[HSEsol] YAgSe2 (P-421m, #113), (001) slab, 4.3 Å film: E_vac − E_VBM = 6.5 eV
[PBEsol+D3(BJ)] BiSeBr (P63mc, #186), two-dimensional structure, 2 layers (remark: doubtful): E_vac − E_VBM = 6.3 eV
[r²SCAN] Ca2LaSbO6 (P21/c, #14), (001) slab, 8.2 Å film (remark: doubtful: the cells may differ in a second way, such as a distortion that only some of them made, so their differences needn't come from the stated change): E_vac − E_VBM = 4.9 eV
[N12] ordered ZnS0.6Se0.4 (Imm2, #44), (100) slab, 7.7 Å film: E_vac − E_VBM = 5.8 eV
[mBEEF] ordered Cd0.2Hg0.8S0.2Se0.8 (Imm2, #44), (100) slab, 8.6 Å film: E_vac − E_VBM = 5.8 eV
[HSE] Ba2Si (Pnma, #62), (010) slab, 10.5 Å film: E_vac − E_VBM = 2.2 eV
[GGA-PBEsol] Sr2ZrO4 (Pbam, #55), (010) slab, 10.2 Å film: E_vac − E_VBM = 4.5 eV
[HISS] Cs3AgF4 (Immm), (100) surface, 8.1 Å film: E_vac − E_VBM = 5.0 eV
[r²SCAN] Tl2S2Te (Cmc21, #36), (110) slab, 5.9 Å film: E_vac − E_VBM = 4.6 eV
[HSE] LaCuO3 (P21/c, #14), (001) slab, 12.5 Å film: E_vac − E_VBM = 5.9 eV
[EV93] InAl5As6 (C2, #5), (100) slab, 12.2 Å film: E_vac − E_VBM = 5.0 eV
[HLE17] InSbSe3 (P3m1, #156), two-dimensional structure, 2 layers (remark: doubtful): E_vac − E_VBM = 6.4 eV
[MS-PBEl] BaMgBiH (P3m1, #156), (11-20) slab, 7.2 Å film: E_vac − E_VBM = 4.1 eV
[r2SCAN+rVV10] MgPb3S2Se2 (R-3m, #166), (10-10) slab, 4.7 Å film: E_vac − E_VBM = 5.0 eV
[TASK] MgZn2S2Te (Imm2, #44), (100) slab, 10.0 Å film: E_vac − E_VBM = 5.4 eV
[GGA-PBEsol] ordered BiSbS1.5Se1.5, phosphorus substituting for antimony (6-fold site) in a sheet, 1 in 12 (remark: doubtful): E_vac − E_VBM = 5.5 eV
[r²SCAN] Ag2CdP2S6, neutral phosphorus antisite on the sulfur site in a sheet, 33-atom cell (remark: doubtful): E_vac − E_VBM = 5.9 eV
[r2SCAN+D3(BJ)] ordered Zr0.5Ti0.5SSe (P2/m, #10), two-dimensional structure, 2 layers: E_vac − E_VBM = 5.8 eV
[HISS] CaInClBr2 (Cmcm, #63), (110) slab, 12.2 Å film: E_vac − E_VBM = 6.7 eV
[HSE] CoVO4 (C2/m, #12), (100) slab, 11.0 Å film: E_vac − E_VBM = 9.5 eV
[HSE] Ag2HgSiS3Te (Cm, #8), (010) slab, 4.0 Å film: E_vac − E_VBM = 5.9 eV
[GGA-PBEsol] ordered Ga0.2Al0.8N (Immm, #71), (001) slab, 7.2 Å film: E_vac − E_VBM = 4.5 eV
[DFT-LDA] CsK2AsO4 (I-42m, #121), (100) slab, 15.9 Å film: E_vac − E_VBM = 5.1 eV
[r2SCAN+D4] ordered In0.2Ga0.6Al0.2P (Cm, #8), (010) slab, 7.8 Å film: E_vac − E_VBM = 5.7 eV
[r²SCAN] ordered LiBaP0.5Sb0.5 (P-6m2, #187), (11-20) slab, 4.7 Å film: E_vac − E_VBM = 2.7 eV
[r2SCAN+D3(BJ)-ATM] YGaF6 (Fm-3m), (001) surface, 4.1 Å film: E_vac − E_VBM = 8.5 eV
[r2SCAN-L] ordered GaSe0.75S0.25 (Pmc21, #26), two-dimensional structure, 2 layers (remark: doubtful): E_vac − E_VBM = 5.8 eV
[sX-LDA] SnO (P212121, #19), (010) slab, 5.4 Å film: E_vac − E_VBM = 5.7 eV; vs expt.: SnO (P4/nmm): ionisation energy 4.65 eV (film, p-type, measured in air, photoelectron spectroscopy in air)
[mBEEF] AlSnO3 (P-31m, #162), (10-10) slab, 8.6 Å film: E_vac − E_VBM = 7.5 eV
[HSE12] InGa2As2Sb (I-4m2), (100) surface, 6.3 Å film: E_vac − E_VBM = 5.1 eV
[r²SCAN] IrSiTe (P21/c, #14), (100) slab, 5.8 Å film: E_vac − E_VBM = 5.5 eV
[HISS] Mg2CdS2Se (Cmc21, #36), (100) slab, 18.5 Å film: E_vac − E_VBM = 7.1 eV